Simulation summary

Ni2GaSeS2 (space group P1, No. 1) / DFT (r2SCAN) / mean phonon frequency: 205 cm⁻¹ / Debye temperature Θ_D based on the mean phonon frequency ⟨ω⟩: 392 K / largest phonon band gap: 51 cm⁻¹ / zero-point vibrational energy: 38.0 meV per atom / gravimetric heat capacity at constant volume (298 K): 0.411 J/g·K
diopside-type CaMgGe2O6 / DFT (r2SCAN) / calcium phonon band centre: 249 cm⁻¹ / magnesium phonon band centre: 281 cm⁻¹ / germanium phonon band centre: 294 cm⁻¹ / oxygen phonon band centre: 468 cm⁻¹
BaLaCuO4 (space group I4mm, No. 107) / DFT (r2SCAN) / barium phonon band centre: 123 cm⁻¹ / lanthanum phonon band centre: 129 cm⁻¹ / copper phonon band centre: 247 cm⁻¹ / oxygen phonon band centre: 337 cm⁻¹
Ba3Nb2O2(PO4)4 (space group P-1, No. 2) / DFT (r2SCAN) / barium phonon band centre: 87 cm⁻¹ / niobium phonon band centre: 261 cm⁻¹ / phosphorus phonon band centre: 641 cm⁻¹ / oxygen phonon band centre: 486 cm⁻¹
LaVGe3 (space group P63/mmc, No. 194) / DFT (r2SCAN) / mean phonon frequency: 165 cm⁻¹ / Debye temperature Θ_D based on the mean phonon frequency ⟨ω⟩: 316 K / largest phonon band gap: 0 cm⁻¹ / zero-point vibrational energy: 30.6 meV per atom / gravimetric heat capacity at constant volume (298 K): 0.288 J/g·K
CsUO3Cl (space group P21/m, No. 11) / DFT (r2SCAN) / cesium phonon band centre: 59 cm⁻¹ / uranium phonon band centre: 145 cm⁻¹ / oxygen phonon band centre: 393 cm⁻¹ / chlorine phonon band centre: 135 cm⁻¹
chalcopyrite CdSnAs2 (space group I-42d) / r2SCAN+rVV10 / cadmium phonon band centre: 99 cm⁻¹ / tin phonon band centre: 134 cm⁻¹ / arsenic phonon band centre: 168 cm⁻¹
Mo2N (space group P63/mmc) / DFT (r2SCAN) / molybdenum phonon band centre: 207 cm⁻¹ / nitrogen phonon band centre: 499 cm⁻¹